DFT results

Within HISS, the (10-10) surface of Zr3PdAu2Zn3 in P-62m (12.9 Å film) (remark: doubtful: it includes the strain energy of another functional's geometry) is found to have a specific surface energy of 2.03 J m⁻².